Computed values

| formula | case | method | remark | result |
|---|---|---|---|---|
| clean ruthenium (10-10) surface | reaction HfCl4 → HfCl3* + Cl* at a full inhibitor layer of (dimethylamino)trimethylsilane (bound by SiMe3(NMe2) → SiC5H14N* + ½ H2; 2.2 per nm²), less one molecule per cell,, 0.92 nm² cell | optB88-vdW//r²SCAN+rVV10 | not checked against measurements; its electronic state is in doubt; r2SCAN+rVV10's magnetism here may be an artefact | transition-state level, with the zero of energy at the separated reactants -2.97 eV; activation energy from the adsorbed state 0.21 eV; inhibitor-induced shift in transition-state energy (inhibited minus uninhibited surface, each at its best site) 0.64 eV; ΔE, separated reactants → adsorbed products -3.18 eV |
| amorphous MoO$_3$ surface bearing 4.1 OH groups per square nanometer, a model of the native oxide on Mo metal | reaction [C4H9S]* + Ru(tmm)(CO)3 → [C4H9S]Ru(tmm)(CO)2* + CO (Ru(tmm)(CO)3 = tricarbonyl(trimethylenemethane)ruthenium) at a full inhibitor layer of butanethiol (bound by BuSH + OH* → C4H9S* + H2O; 4.1 per nm²), 1.46 nm² cell | rev-vdW-DF2//r²SCAN+rVV10 | not checked against measurements; from a constrained structure, not a true saddle; one patch of a glass that a learned potential made | transition-state level, with the zero of energy at the separated reactants 1.74 eV; activation energy from the adsorbed state 2.39 eV |